LDA gives the (110) zincblende GaBi surface (F$\bar{4}$3m, cubic) (13.4 Å film) (remark: doubtful) a DOS near E$_{F}$ (about ±0.2 eV) of 0.048 states/eV per atom.
r²SCAN gives In2AlP2Sb (I4mm) a DOS near E$_{F}$ (about ±0.2 eV) of 0.332 states/eV per atom.
PBE+D3(BJ) gives a 2D sheet of 1T-PtSSe (5 layers) a DOS near E$_{F}$ (about ±0.2 eV) of 0.171 states/eV per atom.
r²SCAN predicts that a (0001)-cut slab of TaGe$_{2}$ (tantalum germanide) (about 9 Å thick) has a DOS near E$_{F}$ (about ±0.2 eV) of 0.546 states/eV per atom.
r²SCAN gives In$_{4}$GaTe$_{5}$ (indium gallium telluride) (C2/m, monoclinic) a DOS near E$_{F}$ (about ±0.2 eV) of 0.423 states/eV per atom.
GGA-PBE gives a (10$\bar{1}$0) slab of ZrTi$_{2}$N$_{3}$ (zirconium titanium nitride) (P$\bar{3}$m1, trigonal) (10.7 Å film) a DOS near E$_{F}$ (about ±0.2 eV) of 0.495 states/eV per atom.
GGA-PBEsol predicts that the (110) half-Heusler NiZnSb surface (10.3 Å film) (remark: doubtful) has a DOS near E$_{F}$ (about ±0.2 eV) of 0.408 states/eV per atom.
PBE+D3(BJ) gives PdTa2S3Se3 (Cm) a DOS near E$_{F}$ (about ±0.2 eV) of 0.148 states/eV per atom.
LDA predicts that a (001) slab of GaAl$_{2}$As$_{3}$ (gallium aluminum arsenide) (Immm, orthorhombic) (16.8 Å film) has a DOS near E$_{F}$ (about ±0.2 eV) of 0.488 states/eV per atom.
r²SCAN predicts that a (101) slab of CuO (copper oxide) (P4$_{2}$/mmc, tetragonal) (10.1 Å film) has a DOS near E$_{F}$ (about ±0.2 eV) of 0.570 states/eV per atom.
GGA-PBEsol predicts that PbPd2As2 (P4/nmm) has a DOS near E$_{F}$ (about ±0.2 eV) of 0.456 states/eV per atom.
LDA gives a (100) slab of TiNbO$_{4}$ (titanium niobium oxide) (Imm2, orthorhombic) (3.9 Å film) (remark: doubtful: the average over energy may be far from the value at the Fermi level itself, and can even change the other way) a DOS near E$_{F}$ (about ±0.2 eV) of 0.936 states/eV per atom.
GGA-PBEsol gives the (110) B2 FeCo surface (Pm$\bar{3}$m, cubic) (7.9 Å film) a DOS near E$_{F}$ (about ±0.2 eV) of 0.693 states/eV per atom, a spin polarization near the Fermi level of -57.57 % and a maximum spin magnetic moment on a single atom of 2.829 μ_B.
GGA-PBE predicts that the (110) intermetallic Ni$_{3}$Zn$_{2}$Ga surface (P4/mmm, tetragonal) (5.9 Å film) has a DOS near E$_{F}$ (about ±0.2 eV) of 0.566 states/eV per atom.
r²SCAN predicts that a (100)-cut slab of CoGe (cobalt germanide) (about 11 Å thick) has a DOS near E$_{F}$ (about ±0.2 eV) of 0.623 states/eV per atom.
rVV10 predicts that the (001) α-MoSi$_{2}$ surface (I4/mmm, tetragonal) (3.9 Å film) has a DOS near E$_{F}$ (about ±0.2 eV) of 1.264 states/eV per atom.
vdW-DF-C09 predicts that 1T-VTe$_{2}$ (P$\bar{3}$m1, trigonal) has a DOS near E$_{F}$ (about ±0.2 eV) of 0.844 states/eV per atom, an average electron speed at the Fermi level of 1.980 10⁵ m/s, a spin polarization near the Fermi level of 66.47 % and a maximum spin magnetic moment on a single atom of 1.279 μ_B.
r²SCAN predicts that the (100) NbSiAs surface (P4/nmm, tetragonal) (7.0 Å film) has a DOS near E$_{F}$ (about ±0.2 eV) of 0.499 states/eV per atom.
GGA-PBEsol gives the (110) surface of FeNi2 (Pmmm) (6.0 Å film) a DOS near E$_{F}$ (about ±0.2 eV) of 1.094 states/eV per atom, a spin polarization near the Fermi level of -63.17 % and a maximum spin magnetic moment on a single atom of 2.831 μ_B.
r2SCAN+D3(BJ)+SOC gives the (010) intermetallic In$_{3}$Sn surface (Cm, monoclinic) (11.0 Å film) (remark: doubtful) a DOS near E$_{F}$ (about ±0.2 eV) of 0.221 states/eV per atom.
GGA-PBEsol predicts that WIrO$_{4}$ (tungsten iridium oxide) (Cmmm, orthorhombic) has a DOS near E$_{F}$ (about ±0.2 eV) of 0.271 states/eV per atom, a G$_{VRH}$ of 92.48 GPa, an aggregate Young's modulus Y (VRH) of 251.0 GPa, a ν (Hill average) of 0.357, an isotropic aggregate V$_{P}$ of 6.130 km s⁻¹ and a polycrystalline transverse sound velocity of 2.889 km s⁻¹.
GGA-PBE predicts that the (001) surface of α-Sr2VO4 (I4/mmm) (19.2 Å film) has a DOS near E$_{F}$ (about ±0.2 eV) of 0.359 states/eV per atom, a spin polarization near the Fermi level of 84.44 % and a maximum spin magnetic moment on a single atom of 0.667 μ_B.
LDA+U predicts that a 2D sheet of CuSnO$_{2}$ (copper tin oxide) (P4mm, tetragonal) (5 layers) (remark: doubtful) has a DOS near E$_{F}$ (about ±0.2 eV) of 0.437 states/eV per atom.
GGA-PBEsol gives the (010) intermetallic Ru$_{5}$Pt surface (Pmmn, orthorhombic) (12.9 Å film) a DOS near E$_{F}$ (about ±0.2 eV) of 1.218 states/eV per atom.